DFT results

r2SCAN+SOC predicts that MgLaPt4Al2 (space group R-3m, no. 166) has a density of states N(E) averaged over approximately E_F ± 0.4 eV of 0.343 states/eV per atom.
WC predicts that VFe4Al3 (space group P4/mmm) has a density of states N(E) averaged over approximately E_F ± 0.4 eV of 0.821 states/eV per atom, a degree of spin polarisation around E_F of -41.68 % and a maximum spin magnetic moment on a single atom of 0.685 Bohr magnetons.
HSE06 hybrid DFT predicts that substitutional Bi on the Ti site (Bi_Ti) (6-fold site) in Ti2Co (space group Fd-3m, no. 227) (1 out of 16) has a density of states N(E) averaged over approximately E_F ± 0.4 eV of 0.628 states/eV per atom.
HSE06 hybrid DFT gives a neutral F vacancy (V_F) (next to 1 Al and 1 Co) in CoAl2F9 (space group P-3m1, no. 164) (simulation box of 36 atoms) a density of states N(E) averaged over approximately E_F ± 0.4 eV of 0.121 states/eV per atom, a degree of spin polarisation around E_F of -100 %, a total spin moment m_s of the cell of 11 Bohr magnetons and a maximum spin magnetic moment on a single atom of 3.344 Bohr magnetons.
DFT-LDA gives a neutral Ge vacancy (V_Ge) (next to 4 Ni, 4 Pd and 1 Si) in PdNi2Ge2Si (space group P4mm, no. 99) (simulation box of 24 atoms) a density of states N(E) averaged over approximately E_F ± 0.4 eV of 0.504 states/eV per atom.
DFT (PBEsol) gives neutral Te on the In site (Te_In) in Ni2InTe (space group Pbcm, no. 57) (simulation box of 32 atoms) a density of states N(E) averaged over approximately E_F ± 0.4 eV of 0.552 states/eV per atom.
r2SCAN+rVV10 gives Pd2In (space group Pnma, no. 62) a density of states N(E) averaged over approximately E_F ± 0.4 eV of 0.390 states/eV per atom.
HSE06 hybrid DFT gives a neutral Pd vacancy (V_Pd) (site 3 of 3) in Pd5Au2Ag (space group Pbam, no. 55) (simulation box of 32 atoms) a density of states N(E) averaged over approximately E_F ± 0.4 eV of 0.611 states/eV per atom.
DFT (PBEsol) gives Ba3Ga2GeSi (space group C2/c) a density of states N(E) averaged over approximately E_F ± 0.4 eV of 0.489 states/eV per atom.
DFT-LDA predicts that substitutional Ga on the Al site (Ga_Al) (site 2 of 2) in Al2B3As3Sb2 (space group C2, no. 5) (1 out of 10) has a density of states N(E) averaged over approximately E_F ± 0.4 eV of 0.110 states/eV per atom.
r2SCAN meta-GGA gives substitutional Li on the Pt site (Li_Pt) in L12 MnPt3 (space group Pm-3m, no. 221) (1 out of 24) a density of states N(E) averaged over approximately E_F ± 0.4 eV of 0.642 states/eV per atom, a degree of spin polarisation around E_F of 14.11 %, a total spin moment m_s of the cell of 35.13 Bohr magnetons and a maximum spin magnetic moment on a single atom of 3.990 Bohr magnetons.
HSE06 hybrid DFT predicts that substitutional Au on the Cu site (Au_Cu) (site 1 of 4) in Pt5Cu4 (space group P1, no. 1) (1 out of 16) has a density of states N(E) averaged over approximately E_F ± 0.4 eV of 0.537 states/eV per atom.